Computed values

Compound; Space group; Case; Method; Remark; Result
gas-phase ion-pair formation e⁻ + GaMe(OSiH3) → Ga(OSiH3)⁺ + CH3⁻ + e⁻; -; -; CCSD(T)//ωB97X-D3(BJ); not checked against measurements; E_th (thermochemical, 0 K) 10.41 eV
IGZO; P2/m; N_O center, with its cations ordered, on the O site with 2 Ga + 2 Zn neighbours at a mean 1.99 Å, net spin 1 μB at charge +2 and 2 μB at charge +1, in a metastable form at charge +1; HISS; "one charge is never the lowest (negative U); such values missed their lab check"; "vertical defect-to-conduction-band transition energy, initial charge +1 1.45 eV; vertical transition energy for radiative hole capture, initial charge state +1 2.59 eV"
amorphous Ga-Zn oxide (Ga:Zn = 2:1); -; "O atom (neighbours Ga at 1.86 Å (which has 4 O), Ga at 1.90 Å (5 O), Ga at 2.04 Å (5 O); 3.81 Å from the defect) at an O vacancy (charge 0; the missing O was bonded to 3 Ga; nearest metals Ga at 1.4 Å, Ga at 1.6 Å, Ga at 2.3 Å, Zn at 3.2 Å and Ga at 3.3 Å)"; r²SCAN ΔSCF; "not checked against measurements; a learned potential made the glass"; O 1s core-level binding energy shift relative to the O average in the defect-free film -0.10 eV
Al2O3 on Al0.25Ga0.75N(0001); -; "Al atom (bonded to 3 N at 1.81 to 1.82 Å; 2.4 Å from the defect's centre; 5.9 Å into the Al0.25Ga0.75N from the interface at the Ga face (0001) of Al0.25Ga0.75N) at an N vacancy (charge +3; 6.1 Å into the Al0.25Ga0.75N from the interface at the N face (000-1) of Al0.25Ga0.75N) in a stack"; r²SCAN ΔSCF on HSE06 geometries; "atoms' shifts narrowly missed their lab check; one small model of the interface; the glass has partly ordered; the frozen core made Al's shifts 12% off in test molecules"; Al 2p core-level shift (CLS) referenced to the same atom in the defect-free cell 1.81 eV
TiSi2; Fddd; C54 structure, axes b < a < c, in tension along [011], other stresses relaxed; r2SCAN; past the first instability in r2SCAN; "dilatation at 12.5% applied strain in tension 7.8 %; dilatation at 15% applied strain in tension 9.2 %; dilatation at 17.5% applied strain in tension 10.5 %; dilatation at 20% applied strain in tension 11.6 %"
the reaction NH3* → NH2* + H* on Ni(111); -; -; harmonic transition-state theory on rev-vdW-DF2; this method missed its lab check on barriers; "decadic logarithm of the forward rate coefficient in s⁻¹ at 200 °C 0.5; decadic logarithm of the forward rate coefficient in s⁻¹ at 300 °C 2.5; decadic logarithm of the forward rate coefficient in s⁻¹ at 400 °C 4.0; log10 of the site-normalized backward rate constant in s⁻¹ at unit coverages, 300 °C 2.7; log10 of the reactive sticking coefficient at 300 °C -4.8"
amorphous ternary oxide containing indium and gallium in a mole ratio of 1 to 2; -; "O atom (neighbours Ga at 1.80 Å (which has 3 O), Ga at 1.84 Å (4 O), In at 2.17 Å (6 O); 3.1 Å from the defect) at an O vacancy (charge +1; the missing O was bonded to 1 In and 3 Ga; nearest metals Ga at 1.8 Å, Ga at 1.8 Å, Ga at 2.3 Å, In at 2.8 Å and Ga at 3.1 Å)"; HSE06 on r²SCAN geometries; "not checked against measurements; a learned potential made the glass; this form is never the stable one in HSE06"; "isotropic component of the ¹⁷O hyperfine tensor -41.6 MHz; principal ¹⁷O HFCC (smallest in magnitude) -34.2 MHz; intermediate-magnitude principal value of the ¹⁷O hyperfine tensor -34.7 MHz; ¹⁷O hyperfine tensor eigenvalue of greatest magnitude -55.8 MHz"
H-covered Si0.5Ge0.5(001)-2×1, strained to the lattice of Si (−2.0%); -; "reaction PH3(g) + H* → PH2* + H2(g) (exchange with a surface group; the two bonds swap partners) at a surface Si atom, 2.36 nm² cell"; RPBE//r²SCAN+rVV10; "not checked against measurements; one random arrangement of the alloy"; "transition-state energy relative to the adsorbed state 2.08 eV; apparent barrier referenced to separated reactants 2.28 eV; E_a,rev (from adsorbed products) 2.33 eV; E_a,overall incl. desorption (largest energy increase from any state to a later one) 2.28 eV"
hexagonal lanthanum(III) oxide; P-3m1; Ti_i center, with the pure elements as reservoirs; HSE06; "a lower state may be missing; a hybrid suits this metal reservoir poorly; not checked against measurements"; "E_form (E_F at midgap) -0.58 eV; most stable charge state with the Fermi level at midgap 4 e; ΔE_f(q = +4) with the Fermi energy at the VBM -11.13 eV; ΔE_f(q = +2) with the Fermi energy at the VBM -4.99 eV; ΔE_f(q = +1) with the Fermi energy at the VBM -1.02 eV; ΔE_f(q = -2) with the Fermi energy at the VBM 13.71 eV"
V_O in amorphous In-Ga-Zn-O (In:Ga:Zn = 2:1:3 at. ratio); -; 162-atom sample no. 6; HISS; "a learned potential made the glass; not checked against measurements"; energy separation E_C − E_T for the +2/0 transition between the lowest-energy sites of the two charge states -0.15 eV
amorphous Ga2O3 (a-Ga2O3); -; "O atom (neighbours Ga at 1.85 Å (which has 4 O), Ga at 1.87 Å (4 O), Ga at 1.98 Å (3 O); 2.47 Å from the defect) at an O vacancy (charge +1; the missing O was bonded to 3 Ga; nearest metals Ga at 1.6 Å, Ga at 2.8 Å, Ga at 2.9 Å, Ga at 3.2 Å and Ga at 3.3 Å)"; LAK on r²SCAN geometries; "a learned potential made the glass; this form is never the stable one in HSE06"; "spin-up minus spin-down s-electron count in the atomic PAW sphere 0.014 electrons; p-electron spin moment of the atom within its PAW sphere 0.063 electrons"
α-cristobalite SiO2(101) with 4.9 single silanols per nm²; -; reaction O-H* + SiMe3Cl → O-SiMe3* + HCl (first ligand exchange), 1.63 nm² cell; HSE06-D3(BJ)//r²SCAN+rVV10; not checked against measurements; "adsorption energy of the reactant before it reacts (negative values mean binding) -0.66 eV; energy change on going from the separated reactants to the separated products -0.32 eV; reaction energy ΔE, separated reactants → separated products, at the most favorable site found -0.38 eV; E_rxn with the gaseous product still adsorbed, relative to the separated reactants -0.60 eV; energy required to desorb the gaseous product 0.28 eV"
gaseous Nb(NEt2); -; name: (diethylamido)niobium; ωB97X-D3(BJ); -; distance between Nb and N 1.957 Å
gas-phase negative ion formation via e⁻ + ReS2 → ReS + S⁻; -; -; B2GP-PLYP-D3(BJ)//ωB97X-D3(BJ); "not checked against measurements; a ground state's spin is unsure"; E_th (thermochemical, 0 K) 3.30 eV
gaseous Zr(NEt2); -; name: (diethylamido)zirconium; PBE0-D3(BJ)//ωB97X-D3(BJ); "not checked against measurements; a ground state's spin is unsure"; "VIE 5.48 eV; IP_ad (cation rearranges during geometry optimization) 5.29 eV; vertical electron affinity EA_v 0.44 eV; AEA 0.56 eV"
tungsten; Im-3m; surface step with line direction [1-10] on the (110) plane, unreconstructed, one layer high, from the vicinal (3 3 -2) surface with terraces 4.7 Å wide; RPBE on rescaled PBEsol geometries; such dipoles came out smaller than the few measured ones; step dipole moment per repeat unit (positive when it reduces the work function) 0.376 D
gaseous TaHF4; -; name: tetrafluorohydridotantalum; r²SCAN-D4//ωB97X-D3(BJ); not checked against measurements; "VIE 12.44 eV; IP_ad (cation rearranges during geometry optimization) 10.20 eV; vertical electron affinity EA_v 0.36 eV; AEA 1.04 eV; VDE (anion) 2.07 eV"
the gas-phase oxidative addition IrCl(CO)3 + NH3 → IrH(NH2)Cl(CO)3; -; -; transition-state theory with Eckart tunneling on ωB97M-V//ωB97X-D3(BJ); "this method missed its lab check on rates; may be far slower at low pressure"; "log₁₀[k_∞(100 °C)/(cm³ molec⁻¹ s⁻¹)] -36.6; log₁₀[k_∞(200 °C)/(cm³ molec⁻¹ s⁻¹)] -31.8; log₁₀[k_∞(300 °C)/(cm³ molec⁻¹ s⁻¹)] -28.6; log₁₀[k_∞(400 °C)/(cm³ molec⁻¹ s⁻¹)] -26.3"
RuAl; Pm-3m; Cl on Al's site; r²SCAN + defect scattering theory; not checked against measurements; dilute-limit defect resistivity per at.% 3.45 μΩ cm per at.%
pseudomorphic Pt/Nb(110); -; -; rev-vdW-DF2; the same calculation in r2SCAN+rVV10 missed its lab check on wetting; "incremental formation energy per atom of layer 1 vs. unstrained bulk metal (negative values indicate wetting) -1.07 eV; layer-resolved formation energy per atom, ML 2, relative to unstrained bulk metal 0.37 eV; layer-resolved formation energy per atom, ML 3, relative to unstrained bulk metal 0.19 eV; Δγ for the first monolayer, bulk-metal reference -2.25 J/m^2; first-monolayer subsurface energy relative to the surface overlayer, per atom (negative if burial is favoured) 0.45 eV"
ZrCuSiP; P4/nmm; r2SCAN structure; PBEsol + Boltzmann transport with a constant mean free path; not checked against measurements; "transverse orbital magnetoresistance ratio averaged over three axes for field times mean free path of 100 T nm 2.5 %; transverse orbital magnetoresistance ratio averaged over three axes for field times mean free path of 1000 T nm 95 %; orbital Δρ_∥/ρ_0 averaged over three axes at Bℓ = 100 T·nm 1.6 %; orbital Δρ_∥/ρ_0 averaged over three axes at Bℓ = 1000 T·nm 58 %"
PF3/NiAl(110) adsorption system (Al/Ni-terminated, 4.9 Al(CH3)/nm² preadsorbed); -; 1.64 nm² cell; RPBE//rev-vdW-DF2; "the same calculation in rev-vdW-DF2 missed its lab check on clean surfaces; the clean surface's cell may differ in width"; adsorption energy difference from the bare surface (positive if weaker) 0.24 eV
cerium-doped tetragonal-phase Hf0.5Zr0.5O2 (P42/nmc), doping level 6.25% of cation sites; -; clamped to the polar phase's (111) plane at +2% biaxial strain, in its own lowest orientation, one quasi-random Hf15Zr15Ce2O64 cell; HSE06 on r²SCAN+rVV10 geometries; "not checked against measurements; the tetragonal cell is distorted, and is tetragonal only on average"; calculated E_g (counting any defect levels) 4.0 eV
bare Si0.25Ge0.75(001)-2×1 surface, epitaxially strained to silicon (−3.0%); -; reaction BH3(g) → BH2* + H* (dissociative adsorption) at the two atoms of one dimer (bare Si and bare Si), 2.36 nm² cell; RPBE//r²SCAN+rVV10; "not checked against measurements; one random arrangement of the alloy"; "adsorption energy of the reactant before it reacts (negative values mean binding) -1.53 eV; E_rxn (product vs. separated reactants) -1.49 eV"
tantalum metal; Im-3m; vacancy-mediated cobalt diffusion, on Ta's site, paired with a vacancy of Ta; PBEsol on r²SCAN geometries; -; local magnetic moment on Co in the transition state 0.62 Bohr magnetons
isolated neutral H–Ni diatomic system; -; lowest electronic state found, relative to the separate atoms; scalar-relativistic LDA; not checked against measurements; "V(r = 0.6 Å) 29.61 eV; V(r = 0.7 Å) 15.41 eV; V(r = 0.8 Å) 7.382 eV; V(r = 0.9 Å) 2.624 eV; V(r = 1 Å) -0.229 eV; V(r = 1.1 Å) -1.911 eV"
monoclinic HfO2; P21/c; Si on Hf's site next to Sn on Hf's site, charge 0, atom: Si with 4 O at 1.65 to 1.69 Å, part of the defect; r²SCAN ΔSCF; "such values missed their lab check; the frozen core may make Si's shifts 10 to 20% too large"; "Si 2p core-level shift with respect to Si_Hf in the 0 charge state -0.12 eV; Si 2p BE shift due to initial-state effects, relative to the Si-on-Hf defect at q = 0 -0.14 eV; final-state relaxation contribution to the Si 2p BE shift (reference: Si on the Hf sublattice at charge 0) 0.02 eV"
amorphous Al3O3N; -; reaction Al-N + H2O → Al-OH + H-N of one molecule with one Al-N bond, at one 1.78 Å bond picked as typical, with the attacked Al bonded to 2 O and 2 N, and the leaving N to 4 Al at angles of 94°, 110° and 116° to the bond, before the molecule comes; r²SCAN+rVV10; a learned potential made the glass; "atoms-in-molecules (AIM) charge on the Al undergoing attack 2.43 e; Bader effective charge of the departing N atom -2.39 e"
ZB gallium(III) arsenide; -; B_Ga-H_i, in its lowest form at each charge; r2SCAN; -; "lowest eigenvalue of the elastic dipole tensor in charge state 0 (positive for lattice expansion) -6.9 eV; intermediate eigenvalue of the elastic dipole tensor in charge state 0 (positive for lattice expansion) -6.9 eV; largest principal value of the elastic dipole tensor in charge state 0 (positive for lattice expansion) 4.8 eV"
nitrogen on oxygen's site in a stack of monoclinic HfO2(001) sandwiched between TiN(111) electrodes; -; 1.1 Å from the electrode's outer plane at interface 1, at a site bonded to 2 Hf + 1 Ti, 6.3×10¹³ per cm²; PBEsol; "one site in one model; the defect moves or rebonds away from this site; not checked against measurements"; formation energy with the electron reservoir at the electrode Fermi level and N2 and O2 molecules as the atomic reservoirs 2.77 eV
hydroxylated alpha-Al2O3 (0001) surface with 15.3 bridging OH groups per square nanometre; -; reaction O-H* + W(NtBu)2(NMe2)2 → O-W(NtBu)2(NMe2)* + HNMe2 (first ligand exchange), 1.37 nm² cell; r²SCAN+rVV10; "not checked against measurements; includes a rearrangement after desorption; other bonds change too"; energy required to desorb the gaseous product -0.74 eV
HF on the (111) face of fluorinated bixbyite Y2O3 with 3.1 bridging F/nm²; -; coverage 0.52 per nm², intact; rev-vdW-DF2//r²SCAN+rVV10; "not checked against measurements; at best metastable, as a reacted form is lower in r2SCAN+rVV10"; E_ads (negative for stable adsorption) -1.02 eV